the elementary step CF* -> C* + F* on the Mo(110) surface was studied in optB88-vdW//rev-vdW-DF2 (remark: not checked against measurements), where its energy change of the surface reaction, each species adsorbed on its own equals -1.52 eV.
A B-site vacancy in c-boron nitride (charge -2, spin 1/2, about C3v symmetry, nucleus: B with 4 N at 1.48 to 1.61 Å, 4.02 Å from the atom with the most spin, mean of 3 alike) was studied in r²SCAN on HSE06 geometries, where its nuclear quadrupole coupling constant of ¹¹B equals -1.29 MHz and its Voronoi atomic spin population ρ equals 0.003 electrons.
Within DFT (r2SCAN), a Cu-site vacancy in AlCu (space group C2/m) (β = 125°) (remark: this method missed its lab check on diffusion in compounds) is found to have an E_m (∥ a) of 1.47 eV, an activation energy for diffusion along a (formation + migration), stoichiometric crystal at 300 °C of 1.88 eV, a migration energy E_m (∥ b) of 1.47 eV and an activation energy Q for diffusion ∥ b, defect formation energy plus migration barrier, stoichiometric compound at 300 °C of 1.88 eV.
the gas-phase dissociative ionization e⁻ + ZnMePh → ZnMe + Ph⁺ + 2 e⁻ was studied in PBE0-D3(BJ)//ωB97X-D3(BJ) (remark: not checked against measurements), where its thermodynamic energy threshold E_thr at 0 K equals 11.65 eV.
A H interstitial neighboring F substituting for O in monoclinic hafnium(IV) oxide (charge -1, spin 1/2, on the O site with 3 Hf at a mean 2.08 Å, about C1 symmetry, nucleus: H with 2 Hf at 2.00 to 2.05 Å, 1 F at 2.14 Å and 3 O at 2.20 to 2.25 Å, part of the defect, 3.11 Å from the atom with the most spin) was studied in hybrid DFT (HSE06) (remark: this charge is never the stable one), where its weakest principal component of the ¹H hyperfine interaction equals -1.06 MHz, its middle principal ¹H HFC value by magnitude equals -1.34 MHz and its largest-magnitude principal value of the ¹H hyperfine tensor equals 1.61 MHz.
Within HSE06 on r²SCAN geometries, an In atom (bonded to 6 O; 3.94 Å from the defect) at an O vacancy (charge 0; the missing O was bonded to 4 In; nearest metals In at 2.0 Å, In at 2.1 Å, In at 2.5 Å, In at 2.5 Å and Ga at 3.5 Å) in low-density a-InGaZnO₄ (ρ = 5.53 g/cm³) (remark: such values missed their lab check, which had only other elements; a learned potential made the glass) is found to have a ¹¹⁵In quadrupolar coupling constant C_Q of 158 MHz.
Within rev-vdW-DF2, Ru(cyclo[C(CH(CH2)(CH3))CHCHC(CH3)CHCH])(chd) adsorbed on Ru(10-15) (chd: 1,3-cyclohexadiene) is found to have a q_Bader(ads) of -0.83 e, a Δφ on adsorption at 1.69 nm² per adsorbate of -0.95 eV and a highest harmonic wavenumber of the adsorbate of 3077 1/cm.
Within BEEF-vdW on rescaled rev-vdW-DF2 geometries, Mg in place of one Ti atom 1.3 Å below the Al-terminated Al3Ti(110) surface (remark: the same calculation in rev-vdW-DF2 missed its lab check on pure metals) is found to have a Mg_Ti defect formation energy with chemical potentials from solid Mg and solid Ti of 1.54 eV and an energy of segregation from the corresponding site 4.0 Å deep to this site (negative if favorable) of -0.01 eV.